Simulation summary

According to RPBE, Cl impurity at the Σ5 (210)[001] symmetric tilt grain boundary in face-centered cubic Cu (one solute per 0.86 nm² of boundary area) (remark: the same calculation in r2SCAN missed its lab check) has a lowest segregation energy, referenced to a substitutional site in bulk Cu (negative values favour segregation) of -1.03 eV.